First-principles data

HfCrB₄ [Cmmm, no. 65]
functional: r2SCAN
average partial charge on hafnium by Bader partitioning: 1.89 e
average partial charge on chromium by Bader partitioning: 0.86 e
average partial charge on boron by Bader partitioning: -0.69 e

LiCdZn2F8 [C2/m]
functional: r2SCAN
average partial charge on lithium by Bader partitioning: 0.93 e
average partial charge on cadmium by Bader partitioning: 1.57 e
average partial charge on zinc by Bader partitioning: 1.63 e
average partial charge on fluorine by Bader partitioning: -0.72 e